DFT results

Cr1 O3 Pr1 (#167)
functional: SCAN+rVV10
total magnetic moment per atom: 1.00 μB/atom

ZnInAlO4 (Imma)
functional: HSE06
computed smallest valence-to-conduction band gap at the same k-point: 3.868 eV

Cs1 I5 Mg1 Rb2 (#71)
functional: r²SCAN+D3(BJ)-ATM
computed smallest valence-to-conduction band gap at the same k-point: 3.716 eV

S3 Se1 Sn1 V1 (#156)
functional: SCAN+rVV10
formation energy from the elements: -0.68 eV/atom

S8 Sn1 Sr6 (#225), constrained to the Ca6SnS8 lattice
functional: PBEsol
remark: doubtful
mean high-frequency relative permittivity: 5.429
n_∞ (orientational average): 2.330

HfAu2 (I4/mmm)
functional: PET-OMat-S (machine-learned potential)
remark: without LO-TO splitting
highest Γ-point phonon frequency: 141 cm-1

Al1 Ga1 Mg1 S2 Se1 Te1 (#1), biaxially strained by -1.6% in the (001) plane
functional: r²SCAN
average volume per atom: 25.3 Å3/atom

Al3 Cu1 Sn2 Y3 (#189)
functional: PBEsol
lowest zone-center optical phonon frequency (negative if imaginary): 89.06 cm-1
phonon-limited in-plane resistivity ρ_ab at 300 K: 28.53 uOhm cm
phonon contribution to the c-axis resistivity at 300 K: 35.66 uOhm cm
electron-phonon coupling strength λ: 0.332
conduction-electron mean free path at 300 K: 6.901 nm

Mg3 S1 Te2 (#9)
functional: PBEsol
formation energy from the elements: -1.00 eV/atom

TaAlRu4 (F-43m)
functional: mBEEF
average volume per atom: 14.8 Å3/atom

Al3 Ga1 In1 N5 (#160)
functional: PBEsol
remark: doubtful
mean high-frequency relative permittivity: 5.600
Tr(κ_L)/3 at 300 K: 75.31 W/mK
lattice contribution to the thermal conductivity normal to the c axis at 300 K: 100.7 W/mK
κ_L along the c axis at 300 K: 24.55 W/mK
isotopically pure lattice thermal conductivity κ_pure at 300 K, averaged over x, y and z: 78.61 W/mK
n_∞ (orientational average): 2.366

LuZnGa5 (P4/mmm)
functional: r²SCAN+SOC
average volume per atom: 18.3 Å3/atom

Hf2 Ru1 Si2 (#71)
functional: HSE06
computed energy band gap: 0.00 eV

Cd3 S4 Se1 Zn2 (#160), uniaxially strained by -0.5% along [11-20]
functional: r²SCAN
ΔE vs. the undeformed cell: 0.107 meV atom⁻¹
axial stress under uniaxial loading (tensile positive): -0.292 GPa

Sn2S3Se (C2/m)
functional: r²SCAN+D3(BJ)
lowest zone-center optical phonon frequency (negative if imaginary): 44.49 cm-1

Al7GaC2O8 (Cm)
functional: SevenNet-0+D3(BJ) (machine-learned potential)
average volume per atom: 12.6 Å3/atom